Simulation summary

Dy2 Mg1 O6 Re1 (space group P2$_{1}$/c), temperature: 300
functional: Boltzmann equation in PET-OMat, on a structure that the potential relaxed and DFT didn't
κ$_{L}$ anisotropy (max/min) at 300 K from the phonon BTE with an ML potential: 1.24
MLIP-predicted mean relative line width of the phonon modes at 300 K from the Peierls-Boltzmann equation: 3.00 %
relative coherence contribution to the lattice thermal conductivity at 300 K (BTE, machine-learned potential): 12.00 %
τ$_{4ph}$⁻¹/τ$_{tot}$⁻¹ for heat-carrying phonons at T = 300 K (machine-learned potential, Boltzmann equation): 12.0 %
thermal-conductivity-weighted median phonon mean free path at 300 K from the BTE with a machine-learning interatomic potential: 36.6 nm